At the PBEsol on r²SCAN geometries level, Ge in solid solution in vanadium nitride V2N (P-31m, No. 162) (rich limits from the elemental reference phases or the onset of spontaneous vacancy formation, neglecting secondary compound phases) (remark: the same calculation in r2SCAN missed its lab check; this route is in doubt) shows an activation energy for V-vacancy-mediated diffusion at equilibrium under V-rich conditions, referenced to the most stable site of 5.49 eV and an activation energy for V-vacancy-mediated diffusion at equilibrium under N-rich conditions, referenced to the most stable site of 3.68 eV.